With r²SCAN, we obtain for an N vacancy in a stack of monoclinic HfO₂(001) sandwiched between TaN(001) electrodes (interface 1, electrode-side interfacial plane, coordination 5 Ta, 7.5×10^13 cm^-2) (remark: one site in one model) a shortest Ta···Ta distance across the vacancy site of 2.79 angstrom.